Computed values

rev-vdW-DF2 gives adsorbed BH2 on Rh(111) with preadsorbed F at 11.9 atoms/nm² (surface cell area 1.01 nm²) an adsorbate net charge from Bader charge analysis of 0.36 e, a work-function difference between the surface with and without the adsorbate of -0.26 eV and a highest unscaled harmonic adsorbate frequency ω_max of 2581 cm-1.